Simulation summary

orthorhombic Pb3(B3O7)(NO3) (space group Pnma) | r2SCAN meta-GGA | average volume of lead atoms by Bader partitioning: 25.1 Å³ | average volume of boron atoms by Bader partitioning: 1.3 Å³ | average volume of nitrogen atoms by Bader partitioning: 5.4 Å³ | average volume of oxygen atoms by Bader partitioning: 14.6 Å³
hexagonal Nb4InC2Sb (space group P-6m2) | r2SCAN meta-GGA | average volume of niobium atoms by Bader partitioning: 13.9 Å³ | average volume of indium atoms by Bader partitioning: 24.1 Å³ | average volume of carbon atoms by Bader partitioning: 11.8 Å³ | average volume of antimony atoms by Bader partitioning: 23.8 Å³